DFT results

Lu3B5O12 in Pmna was studied in r²SCAN, where its D$_{calc}$ equals 7.08 g/cm³, its signed distance to the hull of all other phases (positive above) equals 0 meV per atom and its atomisation energy per atom equals 7.05 eV atom⁻¹.
Li$_{2}$ScZr$_{4}$Se$_{8}$ in C2/m was studied in r²SCAN, where its rigidity modulus equals 41 GPa and its elastic modulus equals 103 GPa.
Within r²SCAN, a TlPO$_{3}$(012) slab in P2$_{1}$2$_{1}$2$_{1}$ is found to have a surface formation energy of 0.20 J m⁻².
The (1-10) surface of CsGe2Br5 in P1 was studied in r2SCAN+rVV10, where its surface formation energy equals 0.19 J m⁻².
Within r²SCAN, Pt6AsS11 in P2/m is found to have a D$_{calc}$ of 7.73 g/cm³, a signed distance to the hull of all other phases (positive above) of 29 meV per atom, an atomisation energy per atom of 4.29 eV atom⁻¹ and a total DOS at the Fermi energy of 0.03 per eV per atom.
Within r2SCAN+U, SrCuF$_{4}$ in I4/mcm is found to have a K$_{0}$ of 75 GPa.
W$_{2}$Si$_{3}$As$_{3}$SeS$_{3}$ in P$\bar{6}$ was studied in r2SCAN+D4, where its heat of formation equals -0.46 eV atom⁻¹.
HgZnTe2 in Ibam was studied in an optimally tuned hybrid (PBE-based, with a spin-orbit correction), where its calculated direct–fundamental bandgap difference (optimally tuned hybrid functional) equals 0.00 eV.
Within r²SCAN, Cs$_{2}$Cu$_{2}$GeTe$_{4}$ in Ibam is found to have a net magnetic moment μ of 0.00 μB/atom.
Within r²SCAN, PON in R32 is found to have a mean atomic volume of 14.1 Å³ per atom.
Within the Bethe-Salpeter equation (on r2SCAN's bands), KSbO$_{2}$ in C2/c (gap: G0W0) is found to have a BSE binding energy of the lowest singlet exciton of 0.483 eV, a splitting between the lowest singlet and the first non-dark singlet of 345 meV and a singlet–triplet energy gap ΔE$_{ST}$ of 270.4 meV.
Sc$_{2}$B$_{2}$Se in R$\bar{3}$m was studied in r²SCAN, where its D$_{calc}$ equals 4.61 g/cm³, its signed distance to the hull of all other phases (positive above) equals 141 meV per atom, its atomisation energy per atom equals 5.74 eV atom⁻¹ and its total DOS at the Fermi energy equals 0.34 per eV per atom.